HSEsol run on Cs₂NaGaP₂ (Ibam, orthorhombic) finished: calculated band gap = 2.1 eV
DFT-PBE run on Li2EuGeS4 (I-42m) finished: density = 3.66 g/cm³, energy above competing phases = -13 meV/atom, cohesive energy = 3.88 eV/atom; vs lab value: density = 3.694 g/cm³ (tetragonal, 173 K, calculated from X-ray cell)
DFT-r2SCAN run on ScMgCuP₂ (P3m1, trigonal) finished: volume = 18 Å³/atom
PET-OMat, quasi-harmonic to first order (on a structure that the potential relaxed and DFT didn't) run on Rb₂NaGdCl₆ (P2₁/c, monoclinic) finished: mean linear thermal expansion at 300 K by a learned potential = 39.7 10⁻⁶/K, mean Grüneisen parameter at 300 K by a learned potential = 1.60
PBE+U run on La4CuMn3O12 (P-1) finished: volume = 12 Å³/atom
r2SCAN+rVV10 run on Sr₂GeTcO₆ (P4/mcc, tetragonal) finished: volume = 12 Å³/atom
DFT-r2SCAN run on Heusler Rh₂CuSn (Fm3̄m, cubic) finished: density = 11.06 g/cm³, energy above competing phases = -88 meV/atom, cohesive energy = 4.88 eV/atom, states at Fermi level = 0.39 per eV per atom
r2SCAN+U run on Cs₂CoAuF₆ (I4/mmm, tetragonal) finished: energy of formation = -2.2 eV/atom
PBEsol+DMFT at 600 K with a fixed double counting, paramagnetic run on ThFe₃Ni₂ (P6/mmm, hexagonal), double counting: fixed, kelvin: 600 finished: paramagnet's gap by DMFT = 0.0 eV, mass enhancement by DMFT = 3.6, electronic heat capacity coefficient γ by DMFT, per formula unit = 77.0 mJ/(mol K²), paramagnet's largest lasting local moment along one axis by DMFT = 1.8 μB, largest instantaneous local moment along one axis by DMFT = 2.37 μB
r2SCAN+U+rVV10 run on K₃Fe₂Cl₉ (C2, monoclinic) finished: largest atomic moment = 3.97 μB, magnetisation = 0.00 T, lead of parallel spins over the best other order = -60 meV per magnetic atom
DFT-PBE run on Cs4Pd2Sn9 (I4mm) finished: volume = 42 Å³/atom
DFT-PBE run on TmBi₂O₄I (P4/mmm, tetragonal) (remark: 4f moments left out) finished: net moment = 0.0 μB/atom